Simulation summary

With hybrid DFT (HSE06), we obtain for distrontium iridium tetroxide (space group I4/mmm, No. 139) (remark: doubtful: the cells may be in different spin or electronic states, so their differences needn't come from the stated change) a mean density of states in a window of roughly ±0.2 eV centred on EF of 0.167 states/eV per atom, a c11 of 154.8 GPa and a c12 of 281.2 GPa.